DFT results

According to r²SCAN, NaInW2O8 in P2/c has a frequency of the strongest IR mode of 590 cm-1, an IR intensity of the most intense mode of 1675 km/mol, a ΣI_IR of 9765 km/mol and a frequency of the highest polar LO mode of 990 cm-1.

At the r²SCAN level, NaZn4As3 in R-3m shows a frequency of the strongest IR mode of 112 cm-1, an IR intensity of the most intense mode of 1232 km/mol, a ΣI_IR of 2451 km/mol and a frequency of the highest polar LO mode of 255 cm-1.